{"formula": "2H-WS2", "sg": "P63/mmc", "case": "sheet, 1 layer", "xc": "PET-OMAD-S (machine-learned potential)", "remark": "doubtful: it includes the strain energy of another functional's geometry", "ΔEf [eV/atom]": -0.90}
{"formula": "ordered Hg0.5Zn0.5Te (11-20) surface", "sg": "R3m", "case": "t_film = 4.4 Å", "xc": "WC", "remark": "doubtful: it includes the strain energy of another functional's geometry", "E_surf [J/m^2]": 0.25}
{"formula": "ZnSnSb2", "sg": "I-42d", "xc": "AM05", "average volume per atom [Å³/atom]": 32.0}
{"formula": "GeIn2Te4", "sg": "R-3m", "case": "2D form, layer count 2", "xc": "optB88-vdW", "work function [eV]": 5.24}
{"formula": "CoAgAl2 (110) surface", "sg": "P4/mmm", "case": "t_film = 8.1 Å", "xc": "DFT-PBE", "density of states N(E) averaged over approximately EF ± 0.2 eV [states/eV per atom]": 0.488, "highest spin magnetic moment among all atomic sites [Bohr magnetons]": 0.001}
{"formula": "Mn3PdTe4", "sg": "C2/m", "case": "Cd substituting for Mn (next to 2 Mn and 6 Te), 1 in 12", "xc": "PET-OMat-S (machine-learned potential)", "energy of substitution [eV]": 0.13}
{"formula": "AgPS3 (110) surface", "sg": "C2/m", "case": "t_film = 5.7 Å", "xc": "DFT-PBE", "theoretical E_gap [eV]": 1.53}
{"formula": "Sr2TiMnO6", "sg": "Fm-3m", "case": "neutral O vacancy defect (Vac_O), calculated in a cell of 40 atoms", "xc": "DFT-PBEsol", "remark": "not the ground state", "theoretical maximum gap around the Fermi energy [eV]": 0.559, "theoretical ε(lowest unoccupied) − ε(highest occupied) [eV]": 0.000}
{"formula": "SrMg2N2 (11-20) surface", "sg": "P-3m1", "case": "t_film = 5.5 Å", "xc": "DFT-HSE06", "electron affinity χ [eV]": 2.88}
{"formula": "ordered Sc0.6Al0.4N (100) surface", "sg": "C2/m", "case": "t_film = 13.2 Å", "xc": "DFT-PBEsol", "valence band maximum below the vacuum level [eV]": 4.05}
{"formula": "cadmium hafnate", "sg": "R3c", "case": "Ta substituting for Hf (Ta_Hf), 1 in every 6 substituted", "xc": "DFT-PBEsol", "theoretical maximum gap around the Fermi energy [eV]": 2.209, "theoretical ε(lowest unoccupied) − ε(highest occupied) [eV]": 0.000}
{"formula": "La2TiMoN4", "sg": "P-6m2", "case": "neutral Mo vacancy, 32-atom cell", "xc": "DFT (LDA)", "density of states N(E) averaged over approximately EF ± 0.4 eV [states/eV per atom]": 0.365}